Relaxed structures from a DFT study of interstitial Na near the interface of SiO2 on Si3N4

They can include metastable forms and reference structures, such as a clean host or a free molecule. Learned potentials proposed many of the starting structures, and made any amorphous part.

A periodic cell (H11N81NaO75Si97, net moment 1 μB), relaxed in HSE06:
265
Lattice="11.3 0 0 0 11.3 0 0.0291 0.0511 25.4063" pbc="T T T"
O 6.332 10.103 0.144
Si 6.906 8.586 0.236
Si 3.244 9.684 0.314
O 10.547 10.556 0.321
O 9.025 5.888 0.367
N 1.816 6.442 0.354
N 10.748 7.841 0.434
Si 9.673 2.227 0.693
O 5.04 5.891 0.795
N 4.229 8.327 0.805
O 11.12 2.922 0.943
N 1.714 9.222 0.897
Si 1.193 2.001 1.06
Si 6.165 4.761 1.088
N 3.824 11.081 1.113
N 8.344 3.073 1.304
Si 5.55 10.868 1.292
Si 3.509 3.815 1.353
Si 10.04 6.593 1.411
N 6.312 0.991 1.634
O 2.592 2.517 1.686
N 5.125 3.477 1.727
N 9.299 0.835 1.816
N 6.669 7.926 1.824
Si 10.668 11.099 1.878
N 11.225 5.486 2.015
Si 1.548 6.106 1.979
Si 7.818 1.575 2.071
N 0.716 0.856 2.208
N 2.745 4.956 2.352
N 7.142 5.25 2.443
Si 5.061 8.342 2.353
Si 1.342 9.138 2.595
Si 5.55 2.12 2.728
Si 8.072 3.864 2.819
N 5.262 9.991 2.826
N 9.183 7.105 2.896
H 10.311 9.018 2.922
N 11.021 9.739 2.854
Si 3.789 10.963 2.895
Si 7.436 6.888 2.957
N 1.525 7.491 3.105
N 7.113 2.506 3.413
H 3.668 6.802 3.449
Si 11.013 4.603 3.48
N 2.419 10.134 3.525
N 4.375 1.175 3.633
N 0.909 3.41 3.744
N 4.442 7.413 3.662
Si 0.738 1.683 3.816
N 9.514 3.842 3.766
Si 2.43 4.229 3.869
H 9.784 1.94 4.139
N 10.485 1.273 4.425
Si 9.693 6.717 4.535
N 6.847 7.44 4.574
N 11.19 5.979 4.654
N 2.471 5.581 4.841
Si 1.415 6.845 4.764
Na 6.753 9.944 4.814
N 1.988 1.114 4.867
N 3.554 3.465 4.856
Si 3.557 1.824 5.062
N 8.437 5.577 5.084
Si 1.904 10.699 5.098
H 7.445 2.467 5.221
Si 5.248 7.144 5.155
Si 9.033 4.046 5.478
N 0.332 10.421 5.674
Si 10.299 0.324 5.774
N 9.283 7.798 5.832
Si 7.806 6.862 5.924
N 8.096 2.713 5.971
N 4.928 5.644 5.996
Si 3.416 4.792 6.079
N 1.87 7.705 6.211
N 3.076 10.143 6.249
N 8.904 10.691 6.239
H 10.817 5.065 6.421
N 5.084 8.286 6.508
H 5.516 10.695 6.483
N 4.168 1.541 6.654
N 10.128 4.379 6.701
Si 3.367 8.514 6.789
Si 9.319 9.094 6.897
Si 4.228 11.17 7.009
N 10.726 0.853 7.316
N 2.242 5.185 7.41
Si 5.819 5.264 7.424
N 7.025 6.575 7.395
Si 0.368 10.657 7.381
Si 7.481 2.501 7.567
N 6.132 3.57 7.665
Si 1.837 6.797 7.748
N 7.69 9.182 7.696
Si 6.333 8.137 7.848
Si 7.993 10.917 7.771
N 6.816 0.878 7.893
Si 4.568 2.744 7.963
N 10.759 9.307 7.95
N 1.633 0.236 8.145
N 0.539 3.181 8.288
Si 10.226 3.831 8.28
N 3.187 7.699 8.318
Si 0.523 1.518 8.415
N 8.94 2.716 8.523
Si 1.907 4.095 8.662
N 4.207 10.883 8.715
N 3.173 3.077 8.913
N 4.942 5.559 8.851
N 0.589 6.983 8.952
Si 5.651 0.464 9.212
N 8.885 11.166 9.203
Si 0.243 8.628 9.307
Si 4.313 7.021 9.437
Si 2.591 11 9.449
N 5.623 8.174 9.451
Si 9.419 1.467 9.598
N 5.084 1.953 9.645
N 10.192 4.913 9.61
H 5.32 5.003 9.61
N 1.691 9.572 9.864
N 11.096 1.265 9.977
H 9.376 4.833 10.197
N 1.673 4.851 10.201
Si 0.232 5.779 10.218
N 6.442 10.71 10.28
Si 3.571 2.314 10.404
N 2.418 0.996 10.691
Si 8.032 11.208 10.682
Si 5.859 9.19 10.821
N 10.905 8.711 10.893
N 8.444 1.597 10.984
N 3.861 6.505 11.025
H 8.797 7.077 11.046
Si 0.665 0.868 11.377
Si 2.916 5.034 11.357
Si 1.178 9.23 11.466
N 3.661 3.491 11.716
Si 9.972 7.573 11.774
N 11.161 6.287 11.856
O 7.047 8.785 11.891
N 4.472 9.192 11.904
N 8.701 10.779 12.229
Si 3.77 7.652 12.305
N 0.949 10.686 12.284
N 2.044 8.035 12.4
Si 9.087 1.185 12.493
N 10.792 1.604 12.597
O 2.239 5.446 12.79
O 5.609 4.753 12.928
Si 1.155 6.64 12.938
Si 7.438 9.954 12.993
N 6.09 11.078 13.033
Si 4.529 3.551 13.247
N 9.61 8.204 13.321
Si 4.616 10.256 13.309
H 10.171 9.024 13.521
O 3.27 11.135 13.522
O 5.414 2.26 13.593
O 8.044 1.654 13.673
N 4.669 7.071 13.741
Si 1.711 10.758 13.8
Si 6.02 5.98 13.899
O 7.464 6.774 13.875
Si 6.512 1.162 13.953
Si 0.122 1.893 14.135
O 1.187 3.096 14.202
O 0.838 6.907 14.516
Si 8.415 7.961 14.515
O 0.937 0.582 14.625
O 3.603 3.75 14.613
N 7.57 9.457 14.642
O 1.526 9.444 14.688
N 4.855 9.559 14.893
O 10.259 2.162 15.202
Si 4.529 7.929 15.234
O 6.219 5.18 15.307
Si 2.252 3.302 15.418
O 6.397 0.546 15.467
Si 1.544 8.036 15.458
Si 6.29 10.207 15.622
O 3.062 7.636 15.821
O 9.116 7.77 15.956
O 2.436 1.888 16.247
O 5.639 7.407 16.325
O 1.535 4.372 16.459
Si 6.343 5.979 16.701
Si 10.256 1.989 16.799
O 10.511 5.803 16.833
O 0.844 8.247 16.889
O 8.775 1.53 17.175
Si 9.307 6.799 17.23
O 6.175 9.972 17.235
O 0.108 0.976 17.277
O 7.831 6.112 17.333
Si 1.713 0.905 17.371
Si 0.216 4.669 17.397
O 10.58 3.373 17.526
O 1.986 10.583 17.489
O 5.493 5.119 17.729
Si 1.241 9.26 18.102
O 4.715 2.784 18.372
Si 7.997 1.779 18.556
O 7.304 3.243 18.589
O 9.674 7.519 18.649
Si 5.86 10.764 18.617
O 6.86 0.694 18.725
O 2.294 1.572 18.731
Si 5.83 3.905 18.722
O 11.116 9.702 18.74
O 4.406 0.155 18.763
O 0.598 5.083 18.897
Si 3.858 1.637 19.127
O 2.116 8.406 19.198
Si 10 8.844 19.541
O 9.068 1.491 19.723
O 8.586 9.577 19.781
O 6.06 9.827 19.931
O 5.763 4.622 20.162
O 3.858 6.562 20.207
Si 0.759 4.959 20.494
Si 2.525 7.465 20.473
O 3.953 2.103 20.669
O 1.864 3.801 20.721
O 1.337 6.429 20.915
Si 7.392 9.831 20.858
O 10.627 8.733 21.047
Si 4.86 5.604 21.069
Si 8.989 0.974 21.251
O 10.683 4.528 21.294
Si 3.159 3.233 21.502
O 7.687 11.309 21.507
O 10.258 0.045 21.618
O 2.896 8.439 21.726
O 8.99 2.388 22.046
O 4.018 4.532 21.951
O 5.817 6.518 21.971
O 7.294 8.69 22.008
Si 10.858 9.938 22.136
O 1.135 10.242 22.378
Si 10.074 3.531 22.461
O 2.691 2.446 22.808
Si 6.84 7.377 22.864
O 11.315 2.661 22.999
Si 2.205 9.185 22.969
O 8.113 6.453 23.273
O 10.152 9.433 23.495
Si 1.438 2.915 23.678
O 9.366 4.309 23.698
O 1.483 4.591 23.757
O 1.3 8.125 23.802
O 3.702 6.51 24.016
O 3.237 9.803 24.073
Si 8.361 5.338 24.437
N 6.146 7.751 24.389
Si 2.564 5.473 24.597
H 9.569 1.805 24.725
O 1.54 1.863 24.907
O 6.958 4.728 25.027
Si 4.743 7.122 25.128
Si 9.994 9.242 25.085
O 3.379 4.214 25.209
Si 1.103 7.959 25.391
O 8.475 8.867 25.359

A periodic cell (H22N162NaO150Si194, charge +1), relaxed in HSE06:
529
Lattice="11.3 11.3 0 -11.3 11.3 0 0.0291 0.0511 25.4063" pbc="T T T"
O 6.305 10.146 0.141
Si -4.421 8.622 0.238
Si 6.869 8.626 0.242
O -4.991 10.141 0.152
Si -8.084 9.725 0.308
Si 3.219 9.73 0.305
O -0.793 10.59 0.319
O 10.503 10.587 0.329
O -2.297 5.904 0.366
N 1.795 6.472 0.351
N -0.576 7.871 0.433
O -2.288 17.199 0.362
N 1.8 17.776 0.352
N -0.577 19.171 0.438
Si -1.662 2.257 0.698
Si -1.66 13.56 0.689
O 4.998 5.92 0.796
N -7.1 8.369 0.813
N 4.195 8.368 0.813
O 5.01 17.232 0.801
N 1.681 9.267 0.878
N 1.683 20.567 0.882
O -0.214 2.954 0.959
O -0.214 14.253 0.952
Si 1.157 2.032 1.068
N -7.504 11.124 1.115
N 3.779 11.146 1.089
Si 1.158 13.329 1.06
Si -5.167 16.103 1.083
Si 6.131 16.094 1.082
N -2.997 3.099 1.298
Si 3.484 3.836 1.332
Si -5.779 10.907 1.293
Si 5.51 10.91 1.284
N -2.992 14.404 1.298
Si 3.484 15.135 1.331
Si -1.284 6.618 1.401
Si -1.289 17.919 1.409
N -5.021 12.326 1.647
N 6.271 12.337 1.624
O -8.735 13.843 1.692
O 2.558 13.849 1.682
N -6.205 14.812 1.729
N 5.093 14.816 1.73
N -4.662 7.972 1.836
N 6.627 7.965 1.829
N -2.034 12.17 1.823
N 9.27 12.176 1.832
Si -0.67 11.133 1.874
Si 10.625 11.131 1.884
N -0.096 5.515 2.01
Si 1.527 6.139 1.971
N -0.094 16.814 2.009
Si 1.526 17.435 1.97
Si -3.513 12.913 2.072
Si 7.778 12.896 2.078
N 0.684 0.885 2.219
N 0.682 12.187 2.214
N 2.716 4.967 2.34
N 2.719 16.268 2.342
N -4.19 5.28 2.437
Si -6.271 8.391 2.359
Si 5.034 8.419 2.373
N -4.186 16.586 2.433
Si 1.308 9.196 2.571
Si 1.305 20.492 2.575
Si -5.775 13.464 2.73
Si 5.521 13.455 2.725
Si -3.263 3.889 2.807
N -0.318 9.775 2.849
N -6.07 10.041 2.836
N 5.205 10.057 2.801
Si -3.258 15.204 2.808
Si -3.895 6.911 2.943
N -2.149 7.12 2.893
H -1.017 9.042 2.893
Si -7.543 11.02 2.897
Si 3.757 11.021 2.882
N -2.148 18.411 2.897
H -1.024 20.361 2.947
N -0.311 21.076 2.857
Si -3.904 18.229 2.953
N 1.472 7.547 3.08
N 1.484 18.845 3.082
N -4.216 13.848 3.417
N 7.078 13.846 3.416
Si -0.321 4.622 3.461
H 3.624 6.888 3.466
N -8.908 10.177 3.516
N 2.382 10.186 3.511
Si -0.317 15.922 3.461
H 3.607 18.192 3.469
N 4.307 12.567 3.632
N 0.873 3.427 3.744
N -1.812 3.858 3.748
N -6.883 7.456 3.677
N 4.402 7.488 3.686
N -6.969 12.552 3.653
N 0.876 14.726 3.744
N -1.806 15.15 3.746
Si 0.704 1.696 3.827
Si 2.377 4.241 3.846
Si 0.712 12.994 3.824
Si 2.381 15.538 3.848
H -1.574 1.877 4.106
H -1.555 13.217 4.119
N -0.836 1.284 4.45
N -0.838 12.584 4.44
Si -1.647 6.721 4.524
Si -1.646 18.022 4.532
N -0.145 6.002 4.648
N -4.475 7.433 4.58
N 6.822 7.383 4.577
N -0.139 17.3 4.646
N 2.407 5.665 4.731
Si 1.342 6.921 4.725
N 2.418 16.965 4.734
Si 1.344 18.216 4.725
Na -4.516 9.955 4.767
N -9.339 12.441 4.894
N 1.958 12.439 4.902
N 3.432 3.526 4.986
N 3.43 14.821 4.994
N -2.883 5.569 5.095
Si -9.415 10.718 5.095
Si 1.891 10.714 5.095
Si -7.782 13.166 5.107
Si 3.524 13.157 5.104
N -2.866 16.86 5.107
Si -6.068 7.169 5.158
Si 5.24 7.207 5.155
H -3.896 13.796 5.208
H 7.418 13.762 5.201
Si -2.28 4.033 5.462
Si -2.271 15.332 5.462
N 0.317 10.412 5.667
N 0.325 21.712 5.673
N -2.047 7.795 5.831
Si -1.014 11.615 5.772
Si 10.28 11.607 5.78
N -2.038 19.08 5.843
Si -3.514 6.852 5.926
Si -3.518 18.154 5.917
Si 3.306 4.989 5.957
N 4.866 5.663 6.013
N -3.239 14.02 5.963
N 8.059 14.021 5.961
Si 3.304 16.278 5.962
N 4.872 16.954 6.022
N 1.853 7.695 6.212
N -8.227 10.143 6.23
N 3.061 10.139 6.241
N -2.412 10.684 6.237
N 1.865 18.996 6.208
N 8.918 10.681 6.272
H -0.483 5.04 6.386
H 5.546 10.663 6.419
H -0.46 16.315 6.377
N -6.225 8.291 6.519
H -5.781 10.71 6.455
N 5.058 8.271 6.551
N -1.158 4.342 6.671
N -7.134 12.844 6.689
N 4.175 12.828 6.681
N -1.132 15.613 6.661
Si -7.944 8.521 6.787
Si 3.351 8.519 6.797
Si -1.995 9.085 6.897
Si -2.01 20.384 6.892
Si 4.275 11.126 6.969
Si -7.074 11.155 6.997
N -0.569 0.848 7.315
N -0.587 12.136 7.318
N 2.283 5.165 7.369
N -4.302 6.556 7.393
Si 0.355 10.637 7.373
N 2.287 16.465 7.373
Si -5.51 16.576 7.427
Si 5.796 16.558 7.439
N -4.301 17.855 7.391
Si 0.349 21.937 7.381
Si -3.832 13.798 7.555
Si 7.469 13.783 7.552
N -5.239 14.845 7.649
Si 1.83 6.787 7.74
N -3.624 9.172 7.699
N 7.689 9.159 7.731
Si 7.976 10.893 7.746
N 6.063 14.837 7.65
Si 1.84 18.089 7.741
Si 6.322 8.134 7.848
Si -3.317 10.906 7.765
Si -4.978 8.128 7.855
N -0.553 9.285 7.944
N -4.505 12.171 7.909
N 6.792 12.167 7.911
N -0.543 20.58 7.946
N -9.666 11.508 8.136
N 1.623 11.509 8.134
Si 4.675 13.838 8.085
Si -6.627 13.86 8.097
Si -1.047 15.097 8.248
N 0.58 3.16 8.259
Si -1.054 3.799 8.251
N 3.163 7.688 8.324
N 0.583 14.452 8.264
N 3.187 18.985 8.31
Si 0.531 1.496 8.408
Si 0.521 12.79 8.409
N -2.372 2.71 8.503
N -2.372 14.012 8.506
Si 1.952 4.065 8.629
Si 1.956 15.358 8.63
N -7.093 10.845 8.704
N 4.207 10.842 8.694
N 4.903 5.542 8.845
N 0.576 6.947 8.929
N -8.042 14.385 8.884
N 3.266 14.384 8.876
N 4.912 16.84 8.852
N 0.597 18.25 8.937
N -2.419 11.157 9.189
N 8.876 11.159 9.182
Si -5.641 11.674 9.235
Si 5.659 11.666 9.232
Si 0.236 8.599 9.296
Si 0.239 19.901 9.296
Si 4.298 7.015 9.438
Si -8.72 10.971 9.442
Si 2.587 10.97 9.427
Si 4.303 18.311 9.442
N -5.678 8.146 9.458
N 5.617 8.145 9.457
N -1.085 4.861 9.595
Si -1.894 12.761 9.587
Si 9.409 12.752 9.579
N -1.075 16.161 9.588
H -6.018 16.29 9.605
H 5.27 16.273 9.611
N -6.209 13.161 9.706
N 5.091 13.153 9.703
N 1.681 9.549 9.852
N 1.691 20.844 9.859
N -0.21 1.264 9.964
N -0.217 12.563 9.966
H -1.926 16.15 10.13
H -1.904 4.781 10.179
N 1.707 4.835 10.158
Si 0.244 5.742 10.203
N 1.71 16.127 10.159
Si 0.252 17.041 10.202
N -4.831 10.645 10.282
N 6.467 10.645 10.287
Si -7.742 13.597 10.419
Si 3.562 13.594 10.412
Si -3.25 11.177 10.681
Si 8.05 11.177 10.673
N -8.896 12.293 10.666
N 2.401 12.294 10.657
Si -5.429 9.139 10.843
Si 5.872 9.136 10.839
N -0.399 8.679 10.883
N -0.395 19.977 10.885
N 3.865 6.491 11.028
H -2.502 7.037 11.036
N -2.865 12.873 10.976
N 8.442 12.874 10.972
N 3.864 17.791 11.027
H -2.499 18.334 11.036
Si 2.927 5.023 11.346
Si 2.928 16.318 11.347
Si 0.644 0.856 11.372
Si 0.648 12.156 11.369
Si 1.172 9.209 11.456
Si 1.173 20.507 11.46
N -7.635 14.776 11.708
N 3.668 14.773 11.705
N -0.131 6.254 11.836
Si -1.33 7.536 11.766
N -0.127 17.552 11.835
Si -1.327 18.835 11.766
O -4.242 8.747 11.909
O 7.056 8.743 11.912
N -6.823 9.167 11.904
N 4.476 9.168 11.904
N -2.591 10.758 12.228
N 8.708 10.757 12.225
Si -7.533 7.634 12.313
Si 3.768 7.635 12.312
N -10.35 10.672 12.266
N 0.95 10.673 12.264
N 2.039 8.014 12.386
N 2.041 19.313 12.39
Si -2.216 12.471 12.489
Si 9.083 12.469 12.485
N -0.512 1.591 12.589
N -0.513 12.892 12.587
O 2.233 5.419 12.772
O 2.236 16.718 12.772
Si 1.155 6.618 12.929
O -5.7 16.037 12.933
O 5.599 16.037 12.93
Si 1.157 17.916 12.931
Si -3.855 9.934 12.999
Si 7.444 9.935 12.995
N -5.205 11.058 13.019
N 6.095 11.059 13.02
N -1.693 8.166 13.314
Si -6.68 10.238 13.307
Si 4.62 10.238 13.306
Si -6.775 14.833 13.254
Si 4.526 14.831 13.252
N -1.689 19.463 13.315
H -1.114 8.971 13.524
O -8.029 11.116 13.5
O 3.271 11.117 13.5
H -1.118 20.276 13.519
O -5.894 13.536 13.579
O 5.409 13.537 13.581
N -6.641 7.053 13.744
N 4.658 7.053 13.745
O -3.262 12.941 13.661
O 8.04 12.941 13.659
Si -9.589 10.743 13.787
Si 1.711 10.744 13.785
Si -5.29 5.96 13.909
O -3.845 6.753 13.882
Si -4.791 12.443 13.945
Si 6.511 12.442 13.945
Si -5.29 17.262 13.91
O -3.844 18.052 13.884
Si 0.117 1.88 14.131
Si 0.118 13.182 14.13
O 1.174 3.089 14.202
O 1.175 14.391 14.2
O 0.84 6.89 14.506
Si -2.889 7.937 14.516
O 0.843 18.187 14.508
Si -2.888 19.239 14.516
O 3.593 3.729 14.608
N -3.728 9.44 14.644
N 7.573 9.44 14.642
O -10.359 11.87 14.608
O 0.94 11.872 14.605
O 3.593 15.029 14.606
O 1.52 9.427 14.665
O 1.524 20.726 14.668
N -6.445 9.545 14.887
N 4.855 9.546 14.888
O -1.053 2.136 15.191
Si -6.776 7.918 15.236
Si 4.523 7.919 15.236
O -1.052 13.438 15.19
O -5.099 5.161 15.315
O -5.1 16.463 15.317
Si 2.24 3.292 15.421
Si 2.241 14.593 15.419
Si 1.537 8.026 15.451
O -4.905 11.828 15.456
O 6.398 11.83 15.456
Si 1.538 19.324 15.454
Si -5.012 10.191 15.625
Si 6.29 10.192 15.623
O 3.054 7.632 15.82
O 3.057 18.929 15.822
O -2.185 7.758 15.954
O -2.185 19.059 15.955
O -8.88 13.179 16.247
O 2.418 13.179 16.246
O -5.66 7.399 16.318
O 5.637 7.399 16.32
O 1.534 4.372 16.455
O 1.534 15.673 16.453
Si -4.963 5.968 16.706
Si -4.965 17.27 16.707
Si -1.057 1.981 16.792
O -0.79 5.801 16.833
Si -1.056 13.283 16.791
O -0.791 17.102 16.833
O 0.829 8.247 16.876
O 0.832 19.546 16.878
Si -1.997 6.791 17.233
O -5.144 9.967 17.235
O 6.159 9.968 17.234
O -2.543 12.844 17.165
O 8.757 12.842 17.169
Si -1.998 18.093 17.234
O 0.092 0.965 17.271
O -3.472 6.099 17.327
O 0.091 12.265 17.269
O -3.474 17.402 17.329
Si 0.213 4.665 17.394
Si -9.604 12.199 17.376
Si 1.696 12.199 17.375
Si 0.213 15.967 17.393
O -0.721 3.368 17.506
O -9.327 10.578 17.486
O 1.972 10.578 17.486
O -0.718 14.668 17.507
O -5.822 16.426 17.742
O 5.479 16.427 17.74
Si 1.224 9.254 18.097
Si 1.224 20.555 18.098
O -6.609 14.094 18.385
O 4.692 14.095 18.384
Si -3.32 13.087 18.549
Si -5.459 10.77 18.614
Si 5.843 10.77 18.614
Si 7.98 13.087 18.552
O -4.017 14.548 18.592
O 7.284 14.549 18.592
O -1.641 7.514 18.652
O -0.202 9.696 18.732
O -4.453 11.996 18.707
O 6.846 11.997 18.711
O -9.027 12.872 18.734
O 2.274 12.872 18.732
Si -5.489 15.211 18.736
Si 5.812 15.212 18.735
O -1.64 18.815 18.654
O -0.201 20.996 18.734
O -6.911 11.464 18.761
O 4.39 11.464 18.759
O 0.59 5.075 18.896
O 0.592 16.379 18.894
Si -7.464 12.942 19.136
Si 3.837 12.942 19.134
O 2.099 8.4 19.189
O 2.102 19.704 19.192
Si -1.318 8.844 19.54
Si -1.318 20.145 19.544
O -2.247 12.798 19.712
O 9.053 12.8 19.717
O -2.734 9.576 19.777
O 8.567 9.576 19.78
O -5.259 9.835 19.928
O 6.041 9.834 19.927
O 3.84 6.564 20.212
O -5.552 15.928 20.175
O 5.749 15.931 20.173
O 3.843 17.871 20.214
Si 0.741 4.963 20.495
Si 2.506 7.468 20.472
Si 0.741 16.267 20.493
Si 2.507 18.772 20.474
O 1.842 3.805 20.732
O -7.374 13.403 20.68
O 3.927 13.406 20.677
O 1.843 15.109 20.73
O 1.315 6.435 20.912
Si -3.927 9.842 20.853
Si 7.372 9.84 20.856
O 1.318 17.738 20.913
O -0.693 8.744 21.048
Si 4.842 5.611 21.079
Si 4.843 16.913 21.078
O -0.69 20.046 21.051
Si -2.33 12.287 21.242
Si 8.968 12.287 21.246
O -0.641 4.54 21.29
O -0.642 15.844 21.286
Si 3.138 3.239 21.511
O -3.632 11.322 21.496
O 7.667 11.321 21.498
Si 3.139 14.541 21.508
O -1.062 11.359 21.612
O 10.238 11.36 21.616
O 2.871 8.451 21.719
O 2.874 19.755 21.723
O 3.998 4.538 21.96
O -5.507 6.53 21.985
O 5.792 6.53 21.984
O -4.033 8.71 22.011
O 7.266 8.709 22.011
O -2.334 13.702 22.036
O 8.966 13.701 22.041
O 3.999 15.841 21.958
Si -0.462 9.954 22.131
Si -0.463 21.255 22.137
O -10.186 10.263 22.376
O 1.113 10.259 22.371
Si -1.255 3.547 22.457
Si -1.257 14.851 22.452
O -8.635 13.761 22.822
O 2.666 13.765 22.819
Si -4.486 7.401 22.869
Si 6.81 7.401 22.873
O -0.015 2.683 23.006
Si -9.115 9.207 22.963
Si 2.185 9.203 22.961
O -0.015 13.987 22.999
O -3.21 6.486 23.283
O -3.211 17.785 23.281
O -1.172 9.456 23.494
O -1.167 20.756 23.501
Si 1.409 2.941 23.681
O -1.97 4.327 23.69
Si 1.407 14.241 23.677
O -1.973 15.626 23.687
O 1.454 4.618 23.756
O 1.275 8.145 23.795
O 1.454 15.919 23.759
O 1.28 19.447 23.799
O 3.676 6.543 24.016
O 3.678 17.847 24.015
O -8.082 9.829 24.068
O 3.216 9.824 24.062
Si -2.966 5.36 24.433
N -5.182 7.786 24.395
N 6.114 7.783 24.395
Si -2.966 16.662 24.433
Si 2.541 5.502 24.586
Si 2.541 16.804 24.586
H -1.751 1.829 24.732
H -1.757 13.129 24.725
O 1.506 1.895 24.918
O 1.5 13.191 24.909
O -4.375 4.763 25.024
O -4.373 16.062 25.025
Si -6.587 7.161 25.131
Si 4.708 7.165 25.137
Si -1.333 9.27 25.081
Si -1.341 20.569 25.089
O 3.354 4.235 25.192
O 3.363 15.546 25.192
Si 1.08 7.991 25.384
O -2.85 8.893 25.369
O 8.444 8.886 25.365
Si 1.075 19.291 25.386
